{"compound": "amorphous In-Ga mixed oxide with a molar In-to-Ga ratio of 3:1", "system": "O atom (bonded to 4 In; 3.16 Å from the defect) at interstitial H (charge -1; as H on metal; nearest metals In at 1.8 Å, In at 1.9 Å, Ga at 2.8 Å, Ga at 3.2 Å and In at 3.5 Å)", "method": "LAK on r2SCAN geometries", "remark": "such values missed their lab check; a learned potential made the glass; usually not the lowest form at this charge", "quadrupole coupling C_Q of ¹⁷O [MHz]": 2.90}
{"compound": "gas-phase dissociation SiF2(OtBu) → SiF(OtBu) + F", "method": "B2GP-PLYP-D3(BJ)//ωB97X-D3(BJ)", "remark": "not checked against measurements", "bond dissociation energy at 0 K [eV]": 4.53}
{"compound": "InGaZnO4 with an amorphous structure", "system": "O atom (bonded to 2 Ga and 1 Zn; 3.67 Å from the defect) at interstitial H (charge -1; as a hydroxyl; nearest metals Ga at 2.2 Å, Zn at 2.3 Å, Ga at 2.7 Å, Ga at 2.7 Å and In at 3.0 Å)", "method": "DFT (r2SCAN)", "remark": "not checked against measurements; a learned potential made the glass; metals trap two of the electrons, and in HSE06 such forms are almost never as stable as charge +1; without the cell's charged background, about 0.2 eV higher per unit of positive charge; with the core hole its sign may differ", "initial-state O 1s binding-energy shift (relative to its element's mean in the defect-free film) [eV]": -0.39, "initial-state O 1s binding-energy shift (relative to the same atom without the defect) [eV]": 0.15}
{"compound": "hydroxylated α-Al2O3(0001), with 15.3 bridging OH per nm²", "system": "band of the bend of OH bonded to two Al (the 3rd highest in wavenumber of 3 such; one mode per cell) at the reacting site before the step O-H* + SiMe3(NMe2) → O-SiMe3* + HNMe2, 1.4 nm² cell", "method": "rev-vdW-DF2", "remark": "not checked against measurements; less sure, as it couples to atoms that were held", "infrared intensity (per cell, field normal to the surface) [km/mol]": 4.9}
{"compound": "NH3 adsorbed on the Ni/Si-terminated NiSi(111) surface", "method": "RPBE//rev-vdW-DF2", "remark": "the same calculation in rev-vdW-DF2 missed its lab check on binding energies", "harmonic free energy of adsorption at 10 Pa (200 °C) [eV]": 0.43, "harmonic free energy of adsorption at 10 Pa (300 °C) [eV]": 0.66, "harmonic free energy of adsorption at 10 Pa (400 °C) [eV]": 0.88}
{"compound": "AlN", "space_group": "P63mc, no. 186", "system": "wurtzite, (0001)[1-100] shear under constant 2 GPa hydrostatic tension, other stress components relaxed, stress and strain relative to the hydrostatic state", "method": "DFT (r2SCAN)", "distance between the Al-N neighbours that the load stretches most (at 17.5% shear strain) [Å]": 1.950, "distance between the Al-N neighbours that the load stretches most (at 21% shear strain) [Å]": 1.962, "distance between the Al-N neighbours that the load stretches most (at 24.5% shear strain) [Å]": 1.973, "distance between the Al-N neighbours that the load stretches most (at 28% shear strain) [Å]": 1.978, "distance between the Al-N neighbours that the load stretches most (at 29.6% shear strain) [Å]": 1.979, "distance between the Al-N neighbours that the load stretches most (at 31.5% shear strain) [Å]": 1.979}
{"compound": "zinc-blende AlAs", "space_group": "F-43m", "system": "Sn on As's site", "method": "r2SCAN with HSE06 band edges", "remark": "a charge may not be stable; this method missed its lab check", "highest stable charge [e]": 2}
{"compound": "α-cristobalite SiO2(101) with a single-silanol density of 4.9 nm⁻²", "system": "band of the N-C stretch of CH2 bonded to C and N (mixed with the rock of CH3 bonded to C; the lower in wavenumber of 2 such; one mode per cell) at the reacting site after the step O-H* + Hf(NEtMe)4 → O-Hf(NEtMe)3* + HNEtMe, A_cell = 1.6 nm²", "method": "rev-vdW-DF2", "remark": "not checked against measurements; the product may have lower forms", "infrared intensity (per cell, field normal to the surface) [km/mol]": 61}
{"compound": "8-formula-unit anatase TiO2 supercell with 2 Te substituted for Ti", "system": "model: one quasi-random cell, geometry: stress-free, space group: P-1, axes: ideal anatase with a ≤ b, single domain, 0 K, fixed strain", "method": "r2SCAN+rVV10 with PBEsol's Born charges and ε∞", "remark": "this method missed its lab check", "permittivity between fields of ±1 MV/cm (along c)": 49.1, "polarization induced by 1 MV/cm (along c) [μC/cm²]": 4.26, "energy density stored at 1 MV/cm (along c) [J/cm³]": 2.12}
{"compound": "NiCp(NO) adsorbed on Al/Ni-terminated NiAl(110)", "method": "r2SCAN+rVV10//rev-vdW-DF2", "remark": "the same calculation in rev-vdW-DF2 missed its lab check on binding energies", "harmonic free energy of adsorption at 10 Pa (200 °C) [eV]": -1.17, "harmonic free energy of adsorption at 10 Pa (300 °C) [eV]": -0.90, "harmonic free energy of adsorption at 10 Pa (400 °C) [eV]": -0.62}
{"compound": "B in an interstitial site at the Si-terminated 3C-SiC(111)/Si-terminated CoSi2(111) coincidence boundary", "system": "preferred interstitial site, one solute in every 1.10 nm², 9:13 surface cells coincident, 13.9° twist, SiC lattice strained by 1.5% and 1.5%", "method": "DFT (r2SCAN)", "remark": "not checked against measurements; an idealized interface, with no sites tried inside the SiC", "segregation energy from an interstitial site in bulk CoSi2 (negative if bound) [eV]": -3.03}
{"compound": "m-phase HfO2 (P21/c) containing lanthanum at 12.5% and tantalum at 12.5% of all cations", "system": "zero stress, one Hf24La4Ta4O64 special quasirandom structure (SQS)", "method": "r2SCAN+rVV10", "remark": "not checked against measurements; the polar phase is strongly distorted", "energy relative to the polar Pca21 phase [meV per formula unit]": 0.3}